Simulation summary

CsPr2Te2I3 (Cmcm) was studied in DFT (r2SCAN), where its ρ_calc equals 4.78 g cm⁻³ and its energy relative to competing phases equals 52 meV/atom.
A neutral In vacancy in In2Ti4N5 (R-3m) (In-rich conditions) was studied in DFT (r2SCAN), where its formation energy E_f equals 0.45 eV.
Within DFT (r2SCAN), Cd2Pt3S8 (R-3m) is found to have a theoretical direct band gap of 0.71 eV.
Within DFT (r2SCAN), NaSi2N3 (Cmc21) is found to have a magnetic moment of 0.00 μB/atom.